GdO2 (Fm-3m, No. 225)
functional: HISS
V/N: 13.6 Å3/atom

WMnN2 (P63/mmc, No. 194)
functional: r2SCAN meta-GGA
remark: doubtful
V/N: 10.3 Å3/atom

CuPd5P (P4/mmm, No. 123)
functional: HSE06 hybrid DFT
remark: doubtful: it includes the strain energy of another functional's geometry
enthalpy of formation: -0.45 eV/atom

Al3Ga3TlSb7 (R3m, No. 160)
functional: PET-OMat-S+D3(BJ) (machine-learned potential)
lowest optical phonon frequency at Γ (imaginary shown as negative): 19.94 cm⁻¹